Relaxed structures from a DFT study of the reaction PCl2* → PCl* + Cl* (decomposition of an adsorbed fragment; the group's Cl moves to a surface Si atom that is two bonds from its site, and its P atom bonds to a surface Si atom that is bonded to its site) at the two atoms of one dimer (Si-PCl2 and Si-Cl) on otherwise clean Si0.5Ge0.5(001)-2×1, strained to the lattice of Si (−2.0%)

They can include metastable forms and reference structures, such as a clean host or a free molecule. Learned potentials proposed many of the starting structures, and made any amorphous part.

A slab (Cl3Ge55H32PSi57), relaxed in r2SCAN+rVV10 with the first 64 atoms held:
148
Lattice="15.3748 0 0 0 15.3748 0 0 0 25" pbc="T T F"
H 1.922 0.803 6.033
H 5.766 0.766 6
H 9.609 0.803 6.033
H 13.453 0.766 6
H 1.922 3.04 6.033
H 9.609 3.04 6.033
H 5.766 3.078 6
H 13.453 3.078 6
H 1.922 4.647 6.033
H 5.766 4.647 6.033
H 9.609 4.61 6
H 13.453 4.61 6
H 1.922 6.884 6.033
H 5.766 6.884 6.033
H 9.609 6.922 6
H 13.453 6.922 6
H 1.922 8.453 6
H 5.766 8.453 6
H 9.609 8.453 6
H 13.453 8.491 6.033
H 13.453 10.728 6.033
H 1.922 10.765 6
H 5.766 10.765 6
H 9.609 10.765 6
H 1.922 12.335 6.033
H 5.766 12.335 6.033
H 9.609 12.297 6
H 13.453 12.335 6.033
H 1.922 14.571 6.033
H 5.766 14.571 6.033
H 9.609 14.609 6
H 13.453 14.571 6.033
Si 1.922 1.922 7.018
Ge 5.766 1.922 7.018
Si 9.609 1.922 7.018
Ge 13.453 1.922 7.018
Si 1.922 5.766 7.018
Si 5.766 5.766 7.018
Ge 9.609 5.766 7.018
Ge 13.453 5.766 7.018
Ge 1.922 9.609 7.018
Ge 5.766 9.609 7.018
Ge 9.609 9.609 7.018
Si 13.453 9.609 7.018
Si 1.922 13.453 7.018
Si 5.766 13.453 7.018
Ge 9.609 13.453 7.018
Si 13.453 13.453 7.018
Si 0 1.922 8.424
Ge 3.844 1.922 8.424
Si 7.687 1.922 8.424
Ge 11.531 1.922 8.424
Ge 0 5.766 8.424
Si 3.844 5.766 8.424
Ge 7.687 5.766 8.424
Ge 11.531 5.766 8.424
Ge 0 9.609 8.424
Si 3.844 9.609 8.424
Si 7.687 9.609 8.424
Si 11.531 9.609 8.424
Ge 0 13.453 8.424
Ge 3.844 13.453 8.424
Si 7.687 13.453 8.424
Si 11.531 13.453 8.424
Si 7.666 0.004 9.805
Si 15.314 0.028 9.814
Ge 7.666 3.814 9.826
Si 11.625 3.83 9.804
Ge 15.344 3.811 9.837
Si 3.884 3.857 9.776
Ge 3.821 7.697 9.808
Ge 7.663 7.717 9.841
Ge 11.566 7.737 9.824
Si 15.359 7.692 9.817
Ge 3.884 11.498 9.847
Si 7.698 11.524 9.786
Si 11.535 11.522 9.802
Si 15.358 11.532 9.821
Ge 3.84 0.002 9.885
Ge 11.519 15.352 9.882
Si 1.845 0.023 11.148
Ge 1.982 3.808 11.147
Ge 9.687 3.762 11.105
Si 1.874 7.712 11.145
Si 9.623 7.769 11.132
Si 1.902 11.508 11.121
Si 9.597 11.505 11.143
Si 9.531 0.009 11.215
Si 13.457 0 11.3
Ge 5.727 3.809 11.294
Si 13.456 3.817 11.289
Ge 5.722 7.719 11.317
Ge 13.494 7.732 11.304
Ge 5.846 11.511 11.325
Ge 13.456 11.542 11.287
Ge 5.798 0.001 11.35
Ge 9.759 5.785 12.343
Si 1.909 1.889 12.525
Ge 1.948 5.783 12.537
Si 1.897 9.624 12.471
Ge 1.9 13.443 12.497
Si 9.575 13.423 12.487
Si 9.525 1.932 12.593
Si 9.575 9.607 12.558
Si 13.441 1.918 12.678
Ge 13.559 5.746 12.72
Ge 5.71 5.76 12.72
Si 13.484 13.482 12.72
Si 13.47 9.637 12.762
Ge 5.785 13.431 12.835
Ge 5.732 1.93 12.868
Ge 5.764 9.6 12.866
Ge 7.866 5.77 13.755
Ge 0.029 1.857 14.046
Ge 11.457 1.988 14.03
Ge 11.528 5.79 14.012
Si 0.094 9.535 14.009
Si 3.663 9.696 14.04
Ge 11.459 13.312 14.013
Si 3.67 1.993 14.085
Si 0.119 5.911 14.111
Ge 11.434 9.675 14.055
Si 3.731 13.271 14.09
Si 7.834 13.514 14.101
Si 0.042 13.564 14.075
Ge 3.787 5.628 14.226
Si 7.79 9.507 14.207
Ge 7.77 1.905 14.279
Si 0.949 3.883 14.84
Si 2.803 7.683 14.817
Si 0.94 11.556 14.786
Si 8.756 11.523 14.898
Ge 2.842 15.307 14.893
Ge 10.5 15.335 14.907
Si 10.865 7.692 15.237
Si 10.857 3.92 15.283
Si 8.488 7.455 15.281
Ge 8.431 4.114 15.413
Si 0.576 7.755 15.528
Si 8.239 15.305 15.64
Ge 3.21 11.478 15.671
Ge 11.043 11.518 15.712
Ge 0.459 15.365 15.698
Ge 3.201 3.738 15.754
Cl 5.926 6.027 16.959
P 8.012 5.967 17.086
Cl 11.739 3.85 17.16
Cl 11.601 7.712 17.179

A slab (Cl3Ge55H32PSi57), relaxed in r2SCAN+rVV10 with the first 64 atoms held:
148
Lattice="15.3748 0 0 0 15.3748 0 0 0 25" pbc="T T F"
H 1.922 0.803 6.033
H 5.766 0.766 6
H 9.609 0.803 6.033
H 13.453 0.766 6
H 1.922 3.04 6.033
H 9.609 3.04 6.033
H 5.766 3.078 6
H 13.453 3.078 6
H 1.922 4.647 6.033
H 5.766 4.647 6.033
H 9.609 4.61 6
H 13.453 4.61 6
H 1.922 6.884 6.033
H 5.766 6.884 6.033
H 9.609 6.922 6
H 13.453 6.922 6
H 1.922 8.453 6
H 5.766 8.453 6
H 9.609 8.453 6
H 13.453 8.491 6.033
H 13.453 10.728 6.033
H 1.922 10.765 6
H 5.766 10.765 6
H 9.609 10.765 6
H 1.922 12.335 6.033
H 5.766 12.335 6.033
H 9.609 12.297 6
H 13.453 12.335 6.033
H 1.922 14.571 6.033
H 5.766 14.571 6.033
H 9.609 14.609 6
H 13.453 14.571 6.033
Si 1.922 1.922 7.018
Ge 5.766 1.922 7.018
Si 9.609 1.922 7.018
Ge 13.453 1.922 7.018
Si 1.922 5.766 7.018
Si 5.766 5.766 7.018
Ge 9.609 5.766 7.018
Ge 13.453 5.766 7.018
Ge 1.922 9.609 7.018
Ge 5.766 9.609 7.018
Ge 9.609 9.609 7.018
Si 13.453 9.609 7.018
Si 1.922 13.453 7.018
Si 5.766 13.453 7.018
Ge 9.609 13.453 7.018
Si 13.453 13.453 7.018
Si 0 1.922 8.424
Ge 3.844 1.922 8.424
Si 7.687 1.922 8.424
Ge 11.531 1.922 8.424
Ge 0 5.766 8.424
Si 3.844 5.766 8.424
Ge 7.687 5.766 8.424
Ge 11.531 5.766 8.424
Ge 0 9.609 8.424
Si 3.844 9.609 8.424
Si 7.687 9.609 8.424
Si 11.531 9.609 8.424
Ge 0 13.453 8.424
Ge 3.844 13.453 8.424
Si 7.687 13.453 8.424
Si 11.531 13.453 8.424
Si 15.315 0.031 9.813
Ge 7.671 3.818 9.846
Ge 15.32 3.816 9.848
Si 3.898 3.873 9.801
Ge 3.822 7.68 9.809
Ge 7.659 7.712 9.839
Ge 11.564 7.702 9.825
Si 15.361 7.681 9.817
Si 0.007 11.536 9.81
Ge 3.876 11.512 9.827
Si 7.697 11.53 9.766
Si 11.58 11.546 9.757
Si 7.662 15.373 9.801
Si 11.577 3.855 9.854
Ge 11.519 15.336 9.879
Ge 3.839 15.369 9.884
Si 9.646 11.565 11.039
Si 1.844 0.029 11.148
Ge 1.972 3.814 11.145
Si 1.876 7.715 11.146
Si 9.619 7.684 11.127
Si 1.914 11.514 11.124
Ge 9.637 3.829 11.225
Si 9.528 15.327 11.201
Si 13.456 0.017 11.294
Si 13.43 3.834 11.322
Ge 5.757 3.851 11.347
Ge 5.724 7.679 11.32
Ge 13.495 7.69 11.302
Ge 5.827 11.549 11.281
Ge 13.481 11.555 11.254
Ge 5.795 15.351 11.349
Si 9.718 9.642 12.306
Si 1.915 1.897 12.524
Ge 1.907 5.786 12.539
Si 1.933 9.628 12.47
Si 9.504 13.374 12.514
Ge 1.891 13.451 12.499
Si 9.578 1.861 12.552
Ge 9.584 5.837 12.613
Si 13.428 1.922 12.699
Ge 5.727 9.621 12.745
Si 13.56 9.633 12.683
Si 13.504 13.489 12.688
Ge 5.711 1.915 12.833
Ge 13.47 5.746 12.804
Ge 5.761 5.787 12.862
Ge 5.803 13.418 12.873
Si 7.901 9.639 13.697
Ge 11.529 9.567 13.89
Ge 11.453 13.434 13.921
Ge 0.036 1.879 14.041
Si 0.127 9.549 13.992
Si 3.696 9.71 14.043
Si 3.672 1.997 14.091
Ge 11.459 2.064 14.086
Si 0.087 5.929 14.132
Si 3.725 13.274 14.087
Si 0.03 13.588 14.079
Ge 7.775 1.774 14.152
Ge 3.742 5.639 14.225
Ge 11.435 5.717 14.175
Si 7.826 13.407 14.221
Ge 7.743 5.943 14.33
Si 2.802 7.709 14.822
Si 0.933 11.58 14.769
Ge 10.494 0.02 14.931
Si 0.946 3.905 14.854
Ge 2.838 15.309 14.892
Ge 8.755 3.836 15.045
Ge 10.818 11.473 15.194
Si 10.878 7.755 15.263
Si 8.507 8.077 15.295
Si 8.387 11.281 15.252
Si 0.575 7.783 15.532
Ge 0.456 0.013 15.699
Si 11.057 3.85 15.668
Ge 3.194 11.489 15.667
Si 8.224 15.275 15.654
Ge 3.202 3.746 15.761
Cl 5.906 9.56 16.86
P 7.999 9.675 16.998
Cl 11.647 7.883 17.18
Cl 11.696 11.596 17.19

A slab (Cl3Ge55H32PSi57), relaxed in r2SCAN+rVV10 with the first 64 atoms held:
148
Lattice="15.3748 0 0 0 15.3748 0 0 0 25" pbc="T T F"
H 1.922 0.803 6.033
H 5.766 0.766 6
H 9.609 0.803 6.033
H 13.453 0.766 6
H 1.922 3.04 6.033
H 9.609 3.04 6.033
H 5.766 3.078 6
H 13.453 3.078 6
H 1.922 4.647 6.033
H 5.766 4.647 6.033
H 9.609 4.61 6
H 13.453 4.61 6
H 1.922 6.884 6.033
H 5.766 6.884 6.033
H 9.609 6.922 6
H 13.453 6.922 6
H 1.922 8.453 6
H 5.766 8.453 6
H 9.609 8.453 6
H 13.453 8.491 6.033
H 13.453 10.728 6.033
H 1.922 10.765 6
H 5.766 10.765 6
H 9.609 10.765 6
H 1.922 12.335 6.033
H 5.766 12.335 6.033
H 9.609 12.297 6
H 13.453 12.335 6.033
H 1.922 14.571 6.033
H 5.766 14.571 6.033
H 9.609 14.609 6
H 13.453 14.571 6.033
Si 1.922 1.922 7.018
Ge 5.766 1.922 7.018
Si 9.609 1.922 7.018
Ge 13.453 1.922 7.018
Si 1.922 5.766 7.018
Si 5.766 5.766 7.018
Ge 9.609 5.766 7.018
Ge 13.453 5.766 7.018
Ge 1.922 9.609 7.018
Ge 5.766 9.609 7.018
Ge 9.609 9.609 7.018
Si 13.453 9.609 7.018
Si 1.922 13.453 7.018
Si 5.766 13.453 7.018
Ge 9.609 13.453 7.018
Si 13.453 13.453 7.018
Si 0 1.922 8.424
Ge 3.844 1.922 8.424
Si 7.687 1.922 8.424
Ge 11.531 1.922 8.424
Ge 0 5.766 8.424
Si 3.844 5.766 8.424
Ge 7.687 5.766 8.424
Ge 11.531 5.766 8.424
Ge 0 9.609 8.424
Si 3.844 9.609 8.424
Si 7.687 9.609 8.424
Si 11.531 9.609 8.424
Ge 0 13.453 8.424
Ge 3.844 13.453 8.424
Si 7.687 13.453 8.424
Si 11.531 13.453 8.424
Si 15.317 0.031 9.813
Ge 7.672 3.818 9.845
Ge 15.319 3.816 9.849
Si 3.895 3.871 9.798
Ge 3.818 7.68 9.807
Ge 7.663 7.713 9.84
Ge 11.562 7.704 9.829
Si 15.359 7.682 9.818
Si 0.004 11.535 9.812
Ge 3.872 11.512 9.824
Si 7.701 11.529 9.767
Si 11.578 11.543 9.761
Si 7.664 15.373 9.799
Si 11.579 3.854 9.852
Ge 11.525 15.337 9.878
Ge 3.838 15.37 9.882
Si 1.846 0.029 11.149
Ge 1.97 3.812 11.144
Si 1.874 7.715 11.148
Si 9.619 7.691 11.139
Si 1.913 11.512 11.124
Si 9.646 11.56 11.05
Ge 9.64 3.83 11.221
Si 9.533 15.33 11.196
Si 13.462 0.017 11.296
Ge 5.753 3.846 11.338
Si 13.429 3.835 11.324
Ge 5.721 7.674 11.31
Ge 13.495 7.694 11.308
Ge 5.823 11.551 11.27
Ge 13.479 11.554 11.26
Ge 5.794 15.355 11.341
Si 9.73 9.643 12.338
Si 1.915 1.896 12.525
Si 9.579 1.863 12.549
Ge 1.904 5.783 12.538
Si 1.937 9.628 12.474
Ge 1.897 13.449 12.498
Si 9.511 13.381 12.509
Ge 9.588 5.833 12.611
Si 13.428 1.922 12.701
Ge 5.723 9.619 12.726
Si 13.564 9.635 12.696
Si 13.513 13.489 12.693
Ge 5.711 1.914 12.829
Ge 13.465 5.748 12.808
Ge 5.752 5.779 12.846
Ge 5.798 13.422 12.855
Si 7.882 9.642 13.696
Ge 11.536 9.571 13.923
Ge 11.46 13.442 13.923
Ge 0.035 1.875 14.043
Si 0.136 9.553 14.003
Si 3.707 9.703 14.044
Ge 7.775 1.777 14.147
Si 3.673 1.994 14.089
Ge 11.456 2.069 14.085
Si 0.086 5.925 14.131
Si 3.731 13.272 14.083
Si 0.044 13.579 14.083
Ge 3.741 5.632 14.219
Ge 11.432 5.719 14.186
Si 7.818 13.417 14.193
Ge 7.729 5.938 14.302
Si 2.805 7.702 14.818
Si 0.96 11.577 14.787
Ge 10.491 0.026 14.926
Si 0.945 3.902 14.853
Ge 2.843 15.305 14.892
Ge 8.748 3.842 15.037
Si 8.396 11.321 15.227
Ge 10.825 11.489 15.211
Si 10.872 7.751 15.287
Si 8.494 8.048 15.281
Si 0.581 7.778 15.531
Si 8.219 15.273 15.647
Ge 0.463 0.008 15.7
Si 11.049 3.85 15.675
Ge 3.235 11.485 15.674
Ge 3.201 3.742 15.76
P 7.443 9.673 16.529
Cl 11.621 7.872 17.208
Cl 11.703 11.611 17.201
Cl 7.969 9.714 18.538

A slab (Cl3Ge55H34PSi57), relaxed in r2SCAN+rVV10 with the first 64 atoms held:
150
Lattice="15.3748 0 0 0 15.3748 0 0 0 25" pbc="T T F"
H 1.922 0.803 6.033
H 5.766 0.766 6
H 9.609 0.803 6.033
H 13.453 0.766 6
H 1.922 3.04 6.033
H 9.609 3.04 6.033
H 5.766 3.078 6
H 13.453 3.078 6
H 1.922 4.647 6.033
H 5.766 4.647 6.033
H 9.609 4.61 6
H 13.453 4.61 6
H 1.922 6.884 6.033
H 5.766 6.884 6.033
H 9.609 6.921 6
H 13.453 6.921 6
H 1.922 8.453 6
H 5.766 8.453 6
H 9.609 8.453 6
H 13.453 8.491 6.033
H 13.453 10.728 6.033
H 1.922 10.765 6
H 5.766 10.765 6
H 9.609 10.765 6
H 1.922 12.335 6.033
H 5.766 12.335 6.033
H 9.609 12.297 6
H 13.453 12.335 6.033
H 1.922 14.571 6.033
H 5.766 14.571 6.033
H 9.609 14.609 6
H 13.453 14.571 6.033
Si 1.922 1.922 7.018
Ge 5.766 1.922 7.018
Si 9.609 1.922 7.018
Ge 13.453 1.922 7.018
Si 1.922 5.766 7.018
Si 5.766 5.766 7.018
Ge 9.609 5.766 7.018
Ge 13.453 5.766 7.018
Ge 1.922 9.609 7.018
Ge 5.766 9.609 7.018
Ge 9.609 9.609 7.018
Si 13.453 9.609 7.018
Si 1.922 13.453 7.018
Si 5.766 13.453 7.018
Ge 9.609 13.453 7.018
Si 13.453 13.453 7.018
Si 0 1.922 8.424
Ge 3.844 1.922 8.424
Si 7.687 1.922 8.424
Ge 11.531 1.922 8.424
Ge 0 5.766 8.424
Si 3.844 5.766 8.424
Ge 7.687 5.766 8.424
Ge 11.531 5.766 8.424
Ge 0 9.609 8.424
Si 3.844 9.609 8.424
Si 7.687 9.609 8.424
Si 11.531 9.609 8.424
Ge 0 13.453 8.424
Ge 3.844 13.453 8.424
Si 7.687 13.453 8.424
Si 11.531 13.453 8.424
Si 15.316 0.027 9.812
Ge 7.659 3.821 9.841
Ge 15.322 3.815 9.847
Si 3.895 3.872 9.799
Si 11.57 3.856 9.848
Ge 3.83 7.679 9.809
Ge 7.668 7.708 9.843
Ge 11.568 7.701 9.822
Si 15.368 7.682 9.813
Si 0.005 11.538 9.812
Ge 3.877 11.512 9.827
Si 7.697 11.533 9.765
Si 11.579 11.546 9.758
Si 7.665 15.371 9.806
Ge 11.515 15.336 9.88
Ge 3.841 15.368 9.886
Si 9.646 11.573 11.039
Si 1.845 0.028 11.148
Ge 1.971 3.814 11.147
Si 1.882 7.714 11.143
Si 9.632 7.678 11.134
Si 1.915 11.512 11.123
Ge 9.627 3.844 11.209
Si 9.53 15.33 11.214
Si 13.455 0.005 11.29
Ge 5.747 3.85 11.348
Si 13.423 3.832 11.31
Ge 5.73 7.674 11.323
Ge 13.501 7.7 11.292
Ge 5.827 11.548 11.28
Ge 13.478 11.557 11.258
Ge 5.797 15.352 11.354
Si 9.708 9.644 12.293
Si 1.908 1.895 12.525
Si 9.543 1.887 12.529
Ge 1.907 5.787 12.54
Si 1.93 9.626 12.467
Ge 1.891 13.449 12.5
Si 9.513 13.374 12.534
Ge 9.561 5.836 12.616
Si 13.437 1.915 12.677
Ge 5.729 9.621 12.744
Si 13.547 9.634 12.686
Si 13.489 13.486 12.704
Ge 5.715 1.913 12.836
Ge 13.49 5.751 12.779
Ge 5.763 5.785 12.866
Ge 5.808 13.414 12.875
Si 7.903 9.633 13.696
Ge 11.503 9.594 13.873
Ge 0.028 1.879 14.041
Ge 11.443 1.965 14.01
Si 0.122 9.549 13.985
Si 3.695 9.705 14.039
Ge 11.451 13.385 13.974
Ge 7.785 1.836 14.144
Si 3.671 1.995 14.084
Ge 11.458 5.791 14.132
Si 0.088 5.933 14.133
Si 3.729 13.268 14.09
Si 0.028 13.588 14.078
Ge 3.743 5.634 14.225
Si 7.83 13.386 14.232
Ge 7.759 5.893 14.307
Si 2.801 7.704 14.82
Si 0.932 11.58 14.762
Si 0.936 3.906 14.854
Ge 2.842 15.306 14.886
Ge 10.448 15.345 14.941
Si 10.844 7.792 15.247
Si 10.831 3.845 15.333
Si 8.466 8.047 15.287
Si 8.418 11.264 15.257
Ge 10.84 11.438 15.274
Ge 8.4 3.822 15.447
Si 0.574 7.788 15.531
Si 8.186 15.298 15.617
Ge 0.459 0.013 15.695
Ge 3.188 11.482 15.664
Ge 3.192 3.741 15.758
H 11.468 11.432 16.67
H 7.942 3.747 16.909
Cl 5.887 9.563 16.856
P 7.981 9.655 16.987
Cl 11.712 3.731 17.206
Cl 11.637 7.98 17.157

A slab (Cl3Ge55H32PSi57), relaxed in r2SCAN+rVV10 with the first 64 atoms held:
148
Lattice="15.3748 0 0 0 15.3748 0 0 0 25" pbc="T T F"
H 1.922 0.803 6.033
H 5.766 0.766 6
H 9.609 0.803 6.033
H 13.453 0.766 6
H 1.922 3.04 6.033
H 9.609 3.04 6.033
H 5.766 3.078 6
H 13.453 3.078 6
H 1.922 4.647 6.033
H 5.766 4.647 6.033
H 9.609 4.61 6
H 13.453 4.61 6
H 1.922 6.884 6.033
H 5.766 6.884 6.033
H 9.609 6.921 6
H 13.453 6.921 6
H 1.922 8.453 6
H 5.766 8.453 6
H 9.609 8.453 6
H 13.453 8.491 6.033
H 13.453 10.728 6.033
H 1.922 10.765 6
H 5.766 10.765 6
H 9.609 10.765 6
H 1.922 12.335 6.033
H 5.766 12.335 6.033
H 9.609 12.297 6
H 13.453 12.335 6.033
H 1.922 14.571 6.033
H 5.766 14.571 6.033
H 9.609 14.609 6
H 13.453 14.571 6.033
Si 1.922 1.922 7.018
Ge 5.766 1.922 7.018
Si 9.609 1.922 7.018
Ge 13.453 1.922 7.018
Si 1.922 5.766 7.018
Si 5.766 5.766 7.018
Ge 9.609 5.766 7.018
Ge 13.453 5.766 7.018
Ge 1.922 9.609 7.018
Ge 5.766 9.609 7.018
Ge 9.609 9.609 7.018
Si 13.453 9.609 7.018
Si 1.922 13.453 7.018
Si 5.766 13.453 7.018
Ge 9.609 13.453 7.018
Si 13.453 13.453 7.018
Si 0 1.922 8.424
Ge 3.844 1.922 8.424
Si 7.687 1.922 8.424
Ge 11.531 1.922 8.424
Ge 0 5.766 8.424
Si 3.844 5.766 8.424
Ge 7.687 5.766 8.424
Ge 11.531 5.766 8.424
Ge 0 9.609 8.424
Si 3.844 9.609 8.424
Si 7.687 9.609 8.424
Si 11.531 9.609 8.424
Ge 0 13.453 8.424
Ge 3.844 13.453 8.424
Si 7.687 13.453 8.424
Si 11.531 13.453 8.424
Si 15.317 0.027 9.81
Ge 7.658 3.821 9.843
Ge 15.321 3.816 9.847
Si 3.895 3.872 9.8
Ge 3.826 7.679 9.806
Ge 7.668 7.708 9.844
Ge 11.568 7.702 9.822
Si 15.368 7.682 9.811
Si 0.005 11.537 9.811
Ge 3.875 11.512 9.826
Si 7.698 11.533 9.767
Si 11.581 11.546 9.757
Si 7.667 15.371 9.807
Si 11.569 3.855 9.85
Ge 11.514 15.336 9.882
Ge 3.841 15.369 9.884
Si 9.649 11.577 11.041
Si 1.845 0.028 11.146
Ge 1.97 3.814 11.146
Si 1.88 7.714 11.143
Si 9.633 7.677 11.138
Si 1.913 11.513 11.122
Ge 9.624 3.842 11.214
Si 9.53 15.33 11.223
Si 13.458 0.005 11.287
Si 13.424 3.831 11.311
Ge 5.725 7.671 11.318
Ge 13.502 7.699 11.29
Ge 5.825 11.547 11.279
Ge 13.48 11.557 11.257
Ge 5.747 3.849 11.35
Ge 5.797 15.35 11.351
Si 9.704 9.648 12.292
Si 1.91 1.894 12.524
Si 9.547 1.89 12.542
Ge 1.908 5.788 12.54
Si 1.929 9.627 12.465
Si 9.511 13.368 12.546
Ge 1.894 13.45 12.497
Ge 9.568 5.829 12.623
Si 13.442 1.913 12.676
Ge 5.721 9.616 12.736
Si 13.551 9.634 12.682
Si 13.497 13.486 12.7
Ge 5.712 1.91 12.837
Ge 13.491 5.752 12.779
Ge 5.761 5.785 12.865
Ge 5.803 13.414 12.873
Si 7.891 9.628 13.686
Ge 11.511 9.594 13.873
Ge 0.032 1.876 14.041
Ge 11.455 1.971 14.016
Si 0.122 9.548 13.986
Si 3.693 9.703 14.037
Ge 11.464 13.387 13.977
Si 3.669 1.991 14.085
Ge 11.465 5.791 14.14
Si 0.089 5.932 14.131
Si 3.726 13.269 14.088
Si 0.033 13.589 14.076
Ge 7.775 1.833 14.154
Ge 3.743 5.634 14.225
Si 7.82 13.381 14.232
Ge 7.753 5.894 14.31
Si 2.8 7.703 14.821
Si 0.933 11.579 14.76
Si 0.938 3.905 14.852
Ge 2.839 15.305 14.893
Ge 10.454 15.35 14.925
Si 10.846 7.793 15.245
Si 8.392 11.258 15.246
Si 10.831 3.847 15.338
Si 8.468 8.045 15.277
Ge 10.835 11.438 15.285
Ge 8.39 3.824 15.47
Si 0.572 7.786 15.531
Si 8.192 15.289 15.612
Ge 0.456 0.011 15.698
Ge 3.191 11.481 15.661
Ge 3.194 3.74 15.757
Cl 5.882 9.533 16.851
P 7.976 9.65 16.977
Cl 11.738 3.73 17.201
Cl 11.631 7.992 17.157
